DFT results

| Formula | Space group | Theory | States at the Fermi level [per eV per atom] |
|---|---|---|---|
| monoclinic Ba₂₄Sr₅ | Cm | DFT-r2SCAN | 0.84 |
| Hf4Rh7Si6 | Im-3m | DFT-r2SCAN | 0.31 |
| FrFe2Br8 | C2/m | r²SCAN+U+rVV10 | 0.12 |
| monoclinic Ag₅SeO₆ | C2/m | DFT-r2SCAN | 0.26 |
| Pd3Au2In8 | Cmmm | DFT-r2SCAN | 0.32 |
| tetragonal Sr₂PdCu₃Sb₄ | P-4m2 | DFT-r2SCAN | 0.37 |
| tetragonal Ta₅Ga₂Ge | I4/mcm | DFT-r2SCAN | 0.41 |
| Mg2ZnSi | Amm2 | DFT-r2SCAN | 0.25 |
| Ca2LaZn2Ge2 | R-3m | r²SCAN+rVV10 | 0.50 |
| Mg14ZrBi | Amm2 | DFT-r2SCAN | 0.43 |
| orthorhombic AuSb | Cmcm | r²SCAN+rVV10 | 0.41 |
| orthorhombic Y₂PdCu₃ | Fmmm | DFT-r2SCAN | 0.65 |